Simulation summary

Crystal  Space group  Theory  Formation enthalpy [eV per atom]
La2 Pb1 Sb4  P-4m2  r2SCAN+rVV10  -0.8
Ba2 Pd1 Te1  R-3m  r2SCAN+rVV10  -1.2